- InSn5Y8 (space group I-4), point defect Vac_Y⁰ (site 2 of 2), 28-atom cell: DFT-HSE06 density of states within about 0.4 eV of the Fermi level 0.472 states/eV per atom
- GaRhV6 (space group Pm-3), point defect Va_Rh⁰, 32-atom cell: optB88-vdW density of states within about 0.4 eV of the Fermi level 1.219 states/eV per atom
- Al2C3Nb2Ti3 (space group R-3m), point defect C_i⁰, 40-atom cell: DFT-HSE06 density of states within about 0.4 eV of the Fermi level 0.295 states/eV per atom
- B6C3La2Pu (space group R-3m): DFT (LDA) (remark: not the ground state) density of states within about 0.4 eV of the Fermi level 0.692 states/eV per atom, spin polarisation near the Fermi level 60.83 %, largest spin moment on one atom 4.779 μB
- Pt6TaV (space group P4/mmm): DFT-PBEsol density of states within about 0.4 eV of the Fermi level 0.811 states/eV per atom, spin polarisation near the Fermi level 67.90 %, largest spin moment on one atom 1.857 μB
- AsCoNi (space group Pnma): DFT-PBEsol density of states within about 0.4 eV of the Fermi level 0.633 states/eV per atom
- Ti4AlSiC2 (space group P-6m2), neutral C interstitial, 32-atom cell: mBEEF density of states within about 0.4 eV of the Fermi level 0.417 states/eV per atom
- Pd4CuGaAs (space group P4/mmm), neutral He interstitial, 28-atom cell: DFT-r2SCAN density of states within about 0.4 eV of the Fermi level 0.389 states/eV per atom
- B2 AlRu (space group Pm-3m), point defect Sn_Ru, 1 in 16: DFT-r2SCAN density of states within about 0.4 eV of the Fermi level 0.590 states/eV per atom
- MoSeTe3Zr (space group P3m1), point defect Mo_Zr⁰, 24-atom cell: r2SCAN+rVV10 density of states within about 0.4 eV of the Fermi level 0.403 states/eV per atom
- ordered Hf0.5Zr0.5N (space group P-6m2), point defect Mo_Zr, 1 in 9: DFT-r2SCAN density of states within about 0.4 eV of the Fermi level 0.264 states/eV per atom
- Mn6FeCo (space group P4/mmm), Zn substituting for Co, 1 in 4: DFT-PBEsol (remark: doubtful) density of states within about 0.4 eV of the Fermi level 1.134 states/eV per atom, spin polarisation near the Fermi level 8.61 %, net spin moment of the cell 3.457 μB, largest spin moment on one atom 1.725 μB
- MgPtAu6 (space group C2/m), neutral Mg vacancy, 32-atom cell: GAM density of states within about 0.4 eV of the Fermi level 0.344 states/eV per atom
- Rh3ScSi7 (space group R-3c), point defect Ga_Si (9-fold site), 1 in 28: optB88-vdW density of states within about 0.4 eV of the Fermi level 0.127 states/eV per atom
- B2Rh5Sc2Zn (space group P4/mbm), point defect Ga_B, 1 in 8: SOGGA11 density of states within about 0.4 eV of the Fermi level 0.380 states/eV per atom
- In5SnY2 (space group Pbam): HISS density of states within about 0.4 eV of the Fermi level 0.359 states/eV per atom